Calculations on germanium difluoride (Pnma, orthorhombic) (biaxial ε$_∥$ = +1.5%, (001) plane) with PBE+D3(BJ) yield a longest distance from Ge to its first shell of neighbours of 1.996 Å and a strain normal to the (001) plane of -1.193 %.
With WC, we obtain for PtPd2NiSi4 (Pm) (-2.4% biaxial strain in the (001) plane) a calculated band gap of 0.0 eV.
Calculations on ordered NbAs$_{0.5}$P$_{0.5}$ (Cm, monoclinic) (under uniaxial strain of -4.5% in the [100] direction) with revPBE yield a density of states within about 0.4 eV of the Fermi level of 0.264 states/eV per atom.
Calculations on ordered SnS$_{0.5}$Se$_{0.5}$ (Pmn2$_1$, orthorhombic) with DFT (LDA) yield a calculated band gap of 0.5 eV.
With DFT (r2SCAN), we obtain for Ga$_5$AlP$_3$As$_3$ (Cm, monoclinic) a mean electron mass of 0.14 electron masses.
With DFT (PBEsol), we obtain for Co$_3$NiSiPb (P3m1, trigonal) (under uniaxial strain of -0.5% in the [0001] direction) a volume of 13 Å³ per atom.
Calculations on Zr$_3$Ag$_4$Ge$_2$ (P-62m, hexagonal) with DFT (r2SCAN) (remark: doubtful: it includes the strain energy of another functional's geometry) yield an energy of formation of -0.4 eV per atom.
Calculations on ordered Sn$_{0.5}$Si$_2$Ge$_{1.5}$C (Cm, monoclinic) (+2% [001] uniaxial strain, lateral dimensions fixed) with PET-OMat-S (machine-learned potential) yield an energy relative to the unstrained cell of 4.453 meV/atom and a uniaxial stress, positive in tension of 4.053 GPa.